{"formula": "(2,4-dimethylpentadienyl)(ethylcyclopentadienyl)ruthenium adsorbed on Ru(0001), with a quarter layer of O in hcp hollows (2×2)", "case": "coverage 0.99 × 10¹⁴ cm⁻², molecular state", "xc": "r2SCAN+rVV10", "shortest bond from adsorbate C to surface Ru [Å]": 2.31, "largest change in Ru–C bond distance upon adsorption [Å]": 0.164, "largest change in C–H bond distance upon adsorption [Å]": 0.031, "maximum change in C–C bond length upon adsorption [Å]": 0.015}